Calculations on CsHg (#221) with LDA (remark: doubtful: it includes the strain energy of another functional's geometry) yield a formation energy of -0.1 eV per atom. Calculations on Co₂Ni₃Si₁₀ (#71) with r2SCAN yield a formation energy of -0.4 eV per atom. With r2SCAN, we obtain for AgLiSc₂ (#63) a formation energy of -0.1 eV per atom. Calculations on C₂HfNb₃P₂ (#156) with AM05 yield a formation energy of -0.9 eV per atom. Calculations on Mg3Cu2O5 (Immm) with PBEsol yield a formation energy of -1.7 eV per atom. Calculations on Rh₂Ta₃V (#42) with r²SCAN+rVV10 yield a formation energy of -0.2 eV per atom. With LDA, we obtain for SSe₅Sn₄ (#12) (remark: doubtful: it includes the strain energy of another functional's geometry) a formation energy of -0.4 eV per atom. Calculations on GaIn₄Sb₅ (#82) with vdW-DF-C09 yield a formation energy of -0.1 eV per atom. Calculations on Ag₂C₂N₂SeTe (#156) with LAK (remark: doubtful: it includes the strain energy of another functional's geometry) yield a formation energy of 0.3 eV per atom. Calculations on La3BiSe2 (P-3m1) with HSE06 (remark: doubtful: it includes the strain energy of another functional's geometry) yield a formation energy of -1.9 eV per atom. Calculations on CdSe₃SnZn (#44) with PET-OMAD-S (machine-learned potential) yield a formation energy of -0.4 eV per atom. With PBEsol, we obtain for O₂Si (#12) a formation energy of -2.8 eV per atom. In experiments on O2Si (cristobalite), the formation enthalpy is -3.142 eV/atom (298 K). With PET-OMat-S (machine-learned potential), we obtain for CuNi₂Zn (#225) a formation energy of -0.1 eV per atom. With PET-MAD-S 1.6 (machine-learned potential), we obtain for Cu₅Pd₄ (#12) a formation energy of -0.1 eV per atom. With HSE06, we obtain for Mg₅O₆V (#12) (remark: doubtful: it includes the strain energy of another functional's geometry) a formation energy of -2.8 eV per atom. Calculations on BiCl₆K (#166) with PET-OMat-S (machine-learned potential) yield a formation energy of -1.1 eV per atom. With PBEsol, we obtain for Al₄Co₂Mn (#166) a formation energy of -0.4 eV per atom. Calculations on BiCsLiTl (#160) with MACE-MPA-0 (machine-learned potential) yield a formation energy of -0.3 eV per atom. With PBEsol, we obtain for AlSc₆Zn₅ (#65) a formation energy of -0.4 eV per atom. With r2SCAN, we obtain for AsPd₂Te (#187) a formation energy of -0.3 eV per atom. With PET-OMat-S (machine-learned potential), we obtain for AsRhZr (#129) a formation energy of -0.5 eV per atom. With r2SCAN, we obtain for Fe2PtMnNi4 (P4/mmm) a formation energy of -0.2 eV per atom. With PBEsol, we obtain for O₆Si₂Sn (#21) (67% unlike-species pairs, P2 ordering) a formation energy of -2.3 eV per atom. Calculations on NbSiC2 (P3m1) with r2SCAN yield a formation energy of -0.1 eV per atom.